Simulation summary

gaseous 2-C4F6, name: hexafluoro-2-butyne by binary-encounter-Bethe (BEB) theory on Hartree-Fock orbitals with an ωB97M-V threshold (remark: not checked against measurements) -> E(σ_max) for electron-impact ionization 116 eV
gaseous CNMe, name: methyl isocyanide by binary-encounter-Bethe (BEB) theory on Hartree-Fock orbitals with an ωB97M-V threshold (remark: not checked against measurements) -> E(σ_max) for electron-impact ionization 80 eV
gaseous EtCpH, name: 1-ethylcyclopentadiene by binary-encounter-Bethe (BEB) theory on Hartree-Fock orbitals with an ωB97M-V threshold (remark: not checked against measurements) -> E(σ_max) for electron-impact ionization 74 eV
gaseous (CH2SiH3)2, name: 1,4-disilabutane by binary-encounter-Bethe (BEB) theory on Hartree-Fock orbitals with an ωB97M-V threshold (remark: not checked against measurements) -> E(σ_max) for electron-impact ionization 66 eV
gaseous hmds, name: bis(trimethylsilyl)aminyl radical by binary-encounter-Bethe (BEB) theory on Hartree-Fock orbitals with an ωB97M-V threshold (remark: not checked against measurements) -> E(σ_max) for electron-impact ionization 73 eV
gaseous c-C5F10, name: decafluorocyclopentane by binary-encounter-Bethe (BEB) theory on Hartree-Fock orbitals with an ωB97M-V threshold (remark: not checked against measurements; its ionization threshold is unsure) -> E(σ_max) for electron-impact ionization 126 eV
gaseous NEtMe, name: ethylmethylaminyl radical by binary-encounter-Bethe (BEB) theory on Hartree-Fock orbitals with an ωB97M-V threshold (remark: not checked against measurements) -> E(σ_max) for electron-impact ionization 78 eV
gaseous C4F10, name: decafluorobutane by binary-encounter-Bethe (BEB) theory on Hartree-Fock orbitals with an ωB97M-V threshold (remark: not checked against measurements; its ionization threshold is unsure) -> E(σ_max) for electron-impact ionization 130 eV
gaseous SiF3O, name: trifluorosiloxy radical by binary-encounter-Bethe (BEB) theory on Hartree-Fock orbitals with an ωB97M-V threshold (remark: not checked against measurements) -> E(σ_max) for electron-impact ionization 120 eV
gaseous pyrimidine by binary-encounter-Bethe (BEB) theory on Hartree-Fock orbitals with an ωB97M-V threshold (remark: not checked against measurements) -> E(σ_max) for electron-impact ionization 81 eV
gaseous CF4, name: carbon tetrafluoride by binary-encounter-Bethe (BEB) theory on Hartree-Fock orbitals with an ωB97M-V threshold (remark: not checked against measurements; its ionization threshold is unsure) -> E(σ_max) for electron-impact ionization 129 eV
gaseous GeF2, name: difluorogermylene by binary-encounter-Bethe (BEB) theory on Hartree-Fock orbitals with an ωB97M-V threshold (remark: not checked against measurements) -> E(σ_max) for electron-impact ionization 98 eV